Computed values

Q: What does r2SCAN+rVV10 give for F-43m ZnTe(110) on Fm-3m PbTe(100)?
A: The W_sep is 0.251 J m⁻², the shortest interatomic distance across the interface is 2.73 Å and the potential step due to the interface dipole is 0.399 eV.

Q: What does r2SCAN+rVV10 give for IrO₂(110)/1L-SnS₂?
A: The work of separation without relaxation is 0.398 J m⁻², the vertical distance between the monolayer and the surface is 2.23 Å, the contact work function is 6.02 eV and the E_vac(with sheet) − E_vac(without sheet) is -0.161 eV.